Computed values

[AM05] B2C2La3O2 in C2/m: E_form = -1.3 eV atom⁻¹
[RPA@r2SCAN] InB3N2As2 in Pmm2: E_form = 0.4 eV atom⁻¹
[r2SCAN] Ag4GeS6Si in P1: E_form = -0.4 eV atom⁻¹
[MACE-MPA-0 (machine-learned potential)] Sn2HfS6, sheet: E_form = -0.8 eV atom⁻¹
[r2SCAN] Pt2SeTe in P4/mmm: E_form = -0.1 eV atom⁻¹
[SOGGA] F6NaPtTl2 in I4/mmm: E_form = -1.7 eV atom⁻¹
[LDA] Sc2Ni9Ga in P4/mmm (remark: doubtful): E_form = -0.4 eV atom⁻¹
[PBEsol] Ge2PdPtSi2 in R-3m: E_form = -0.3 eV atom⁻¹
[HSE06] Cu4LiPd7 in Pmm2 (remark: doubtful: it includes the strain energy of another functional's geometry): E_form = -0.2 eV atom⁻¹
[HSE06] Cd3Mg2S3Se2 in Imm2: E_form = -1.0 eV atom⁻¹
[r2SCAN+D3(BJ)+SOC] C2Hf3N2Nb in R3m (remark: doubtful: it includes the strain energy of another functional's geometry): E_form = -1.4 eV atom⁻¹
[PBEsol] CuGaHg2Se4 in Cm: E_form = -0.3 eV atom⁻¹